DFT results

crystal; symmetry; case; functional; remark; calculated largest gap near E_F [eV]; calculated energy of the lowest unoccupied state relative to the highest occupied state [eV]
Cd₈S₇Se; Pmm2, #25; neutral Cd vacancy (site 1 of 6), 32-site supercell; hybrid DFT (HSE06); doubtful: the run may have ended in a false, metastable or unconverged electronic or spin state; 1.980; 0.000